DFT results

When Sn4Se3S (Pm) is calculated with r2SCAN+rVV10, the average Bader volume per Sn atom is 23.9 Å^3, the average Bader volume per Se atom is 29.8 Å^3 and the average Bader volume per S atom is 27.5 Å^3.

When CsBiCuCl6 (No. 5) is calculated with hybrid DFT (HSE06), the calculated energy gap is 2.53 eV.

We ran DFT (r2SCAN) on YPdPtAl (P-3m1) and found that its mean atomic volume is 18.7 Å^3/atom.

When Hf2In2C (No. 166) is calculated with DFT (r2SCAN) (remark: metallic, and in good metals electrons carry most of the heat), the K/G is 1.87, the speed of sound (longitudinal) is 4.31 km/s, the S-wave velocity V_S is 2.41 km/s, the Debye sound velocity v_D is 2.68 km/s, the Debye characteristic temperature is 297 K and the minimal lattice thermal conductivity (k_min) is 0.70 W m⁻¹ K⁻¹.

When RbAgScCl5 (C2/c) is calculated with hybrid DFT (HSE06), the calculated energy gap is 4.13 eV.

When La3IrSi2 (No. 62) is calculated with DFT (r2SCAN), the E_f is -0.86 eV per atom.

We ran r2SCAN with spin–orbit coupling on C15H14BrN3O4 (No. 4) and found that its r²SCAN bandgap including SOC is 2.29 eV.

We ran DFT (r2SCAN) on Zr5NbRu6 (No. 71) and found that its ħω_p is 4.36 eV, its rms band velocity at the Fermi level is 5.54 ×10⁵ m/s, its ρ·λ is 16.2 ×10⁻¹⁶ Ω m², its smallest intraband plasma frequency is 4.17 eV, its largest principal plasma frequency is 4.63 eV and its ρλ product along the best axis is 15.2 ×10⁻¹⁶ Ω m².

When SrLa2Rh9 (R-3m) is calculated with DFT (r2SCAN), the calculated energy gap is 0.00 eV.

When Pd3Ag2Au4 (No. 12) is calculated with DFT (r2SCAN), the resistivity × MFP, worst axis is 15.2 ×10⁻¹⁶ Ω m².

We ran DFT (r2SCAN) on VRh8 (I4/mmm) and found that its g(E_F) is 0.94 per eV per atom.

We ran DFT (r2SCAN) on Pd9Pt2Bi (P4/mmm) and found that its mean atomic volume is 15.7 Å^3/atom.

When Ba6Te5S (C2/m) is calculated with r2SCAN+rVV10, the n(S 3p) per atom summed over filled states is 5.5 and the occupied S 3p band center relative to the valence band maximum is -1.34 eV.

When ScIrZn2 (No. 59) is calculated with DFT (r2SCAN), the optical reflectivity R at 450 nm is 54 %, the optical reflectivity R at 550 nm is 53 %, the optical reflectivity R at 633 nm is 46 % and the optical reflectivity R at 650 nm is 44 %.

We ran DFT (r2SCAN) on TaCoRh (No. 194) and found that its net magnetization is 0.00 μB/atom.

When SrGaSnH (P3m1) is calculated with DFT (r2SCAN), the m_h (∥ ab) is 0.13 m_0 and the c-axis hole effective mass is 0.78 m_0.

When TaVCr (Imma) is calculated with DFT (r2SCAN), the average Bader volume per Ta atom is 16.6 Å^3, the average Bader volume per V atom is 11.9 Å^3 and the average Bader volume per Cr atom is 14.3 Å^3.

We ran r2SCAN+rVV10 on Ta2VS6 (No. 8) and found that its mean atomic volume is 19.2 Å^3/atom.

We ran DFT (r2SCAN) on Sc5PtAu2 (Pbam) and found that its interband contribution to ε_2 at 3 eV is 10 and its interband contribution to ε_2 at 5 eV is 7.9.

We ran DFT (r2SCAN) on LaY2HfN4 (No. 10) and found that its abs(C_Q) for Hf is 1032 MHz and its max. NQR freq. (Hf) is 219 MHz.

We ran DFT (r2SCAN) on Sc6Ni5Ir (Cmmm) and found that its σ_abs/V for a small spherical nanoparticle in water at λ = 400–700 nm is 20 μm²/μm³ and its σ_abs/V for a small spherical nanoparticle in water at λ = 700–1350 nm is 8.5 μm²/μm³.

We ran DFT (r2SCAN) on LiPd2Sn2 (No. 164) and found that its interband contribution to ε_2 at 0.5 eV is 10, its interband contribution to ε_2 at 0.75 eV is 10, its interband contribution to ε_2 at 1 eV is 7.9, its interband contribution to ε_2 at 1.25 eV is 8.7, its interband contribution to ε_2 at 1.5 eV is 15 and its interband contribution to ε_2 at 2 eV is 19.

We ran DFT (r2SCAN) on Mn2RuSn (No. 119) and found that its net magnetization is 0.00 μB/atom.

When Ag2TeS3 (No. 36) is calculated with r2SCAN+rVV10, the Ag-site V_zz is 7.10 ×10²¹ V/m², the Ag-site field-gradient asymmetry parameter is 0.42, the Te-site V_zz is -37.9 ×10²¹ V/m² and the Te-site field-gradient asymmetry parameter is 0.09.